DFT results

LAK run on YAl3C3 (P63/mmc, #194), aluminum-site lead (3-fold site), 1 of 18 replaced (remark: doubtful: it includes the strain energy of another functional's geometry) finished: energy of substitution = 5.25 eV
PBEsol run on MgCdZnSe3 (Imm2, #44), zinc-site iron, 1 of 5 replaced finished: energy of substitution = 1.71 eV
r2SCAN run on BaMg2AuAg (I4mm, #107), barium-site strontium, 1 of 5 replaced finished: energy of substitution = -0.02 eV
r2SCAN+D3(BJ) run on 4H-SnS2, tin-site lutetium, 1 of 8 replaced finished: energy of substitution = -2.60 eV
HSE06 run on Ca2AgGa3Ge4 (C222, #21), gallium-site lithium (4-fold site), 1 of 9 replaced finished: energy of substitution = -1.23 eV
r2SCAN run on beta′-Mg9Si5, silicon-site lithium (site 2 of 3), 1 of 10 replaced finished: energy of substitution = 1.10 eV
BEEF-vdW run on Hf5In (P-62m, #189), hafnium-site zirconium (next to 10 Hf and 2 In), 1 of 30 replaced (remark: doubtful: it includes the strain energy of another functional's geometry) finished: energy of substitution = -0.07 eV
r2SCAN run on SrO2 (Cmcm), Na substituting for Sr, 1 in 16 finished: energy of substitution = 4.20 eV
PET-OMat-S (machine-learned potential) run on MgLaSn (P-62m, #189), lanthanum-site zirconium, 1 of 9 replaced finished: energy of substitution = 1.46 eV
r2SCAN+D3(BJ)-ATM run on TiTaN (P3m1, #156), nitrogen-site carbon, 1 of 9 replaced finished: energy of substitution = 1.49 eV
HSE06 run on Ba2CaAl2P4 (P-1, #2), calcium-site scandium, 1 of 4 replaced finished: energy of substitution = 0.03 eV
r2SCAN run on Heusler NbCo2Al, niobium-site sodium, 1 of 8 replaced finished: energy of substitution = 3.49 eV
HSE06 run on Mg3Cd4S6Se (Cm, #8), sulfur-site chlorine (site 2 of 6), 1 of 12 replaced (remark: doubtful: it includes the strain energy of another functional's geometry) finished: energy of substitution = 1.27 eV
PBEsol run on RbFeS2O8 (P-3, #147), oxygen-site nitrogen (4-fold site), 1 of 24 replaced (remark: not the ground state) finished: energy of substitution = 5.25 eV
vdW-DF2 run on PbCdSn2Se4 (P2/m), Cl substituting for Se (next to 1 Cd, 2 Pb and 3 Sn), 1 in 16 (remark: doubtful: it includes the strain energy of another functional's geometry) finished: energy of substitution = -1.24 eV
MS1 run on D022 TaPd3, tantalum-site rhodium, 1 of 9 replaced (remark: doubtful: it includes the strain energy of another functional's geometry) finished: energy of substitution = 2.09 eV
MS1 run on HfTaNb (P3m1, #156), niobium-site titanium, 1 of 9 replaced (remark: doubtful: it includes the strain energy of another functional's geometry) finished: energy of substitution = 0.15 eV
PET-OMAD-S (machine-learned potential) run on Zr3Ag (Pm-3n, #223), silver-site copper, 1 of 8 replaced finished: energy of substitution = 0.20 eV
HSE06 run on W2S2SeTe (P3m1, #156), tellurium-site antimony (site 1 of 2), 1 of 8 replaced (remark: doubtful: it includes the strain energy of another functional's geometry) finished: energy of substitution = 0.84 eV
r2SCAN+rVV10 run on Mg5Ag4Cu (P4/mmm), In substituting for Ag (8-fold site), 1 in 16 (remark: doubtful: it includes the strain energy of another functional's geometry) finished: energy of substitution = 0.25 eV
HSE06 run on HfZrTi2N4 (P4/mmm, #123), titanium-site molybdenum, 1 of 8 replaced (remark: doubtful) finished: energy of substitution = 2.96 eV
r2SCAN+rVV10 run on delafossite AgAlO2 (R-3m), Cr substituting for Al, 1 in 16 finished: energy of substitution = 2.13 eV
PBEsol run on ScPS4, Pb substituting for Sc in a sheet, 1 in 6 finished: energy of substitution = 4.73 eV
LDA run on TaPtS2Se2 (P3m1, #156), tantalum-site iron, 1 of 4 replaced (remark: doubtful: it includes the strain energy of another functional's geometry) finished: energy of substitution = 1.64 eV
r2SCAN run on Cu2CdSiS2Se2 (C2, #5), cadmium-site mercury, 1 of 4 replaced finished: energy of substitution = 1.06 eV
r2SCAN run on Nb5Si3 (Fmmm, #69), niobium-site tantalum (11-fold site), 1 of 20 replaced finished: energy of substitution = 0.13 eV
HSE06 run on Ti5NbC3 (C2/m), Ag substituting for Ti (site 2 of 4), 1 in 20 finished: energy of substitution = 3.62 eV
r2SCAN run on Ag2SiS3 (P21/c), Se substituting for S (site 3 of 3), 1 in 12 finished: energy of substitution = 0.30 eV
r2SCAN+D3(BJ) run on Hf4S5Te3 (Pm), Se substituting for Te (site 3 of 3), 1 in 6 (remark: doubtful: it includes the strain energy of another functional's geometry) finished: energy of substitution = -0.83 eV
r2SCAN run on ScTiAg4 (P4/mmm, #123), silver-site palladium (next to 5 Ag, 4 Sc and 1 Ti), 1 of 16 replaced finished: energy of substitution = -1.14 eV
HSE06 run on Sc3C2 (P-3m1, #164), carbon-site nitrogen, 1 of 14 replaced finished: energy of substitution = -3.00 eV
r2SCAN+rVV10 run on RhPt3 (I4/mmm, #139), rhodium-site iridium, 1 of 8 replaced finished: energy of substitution = 0.32 eV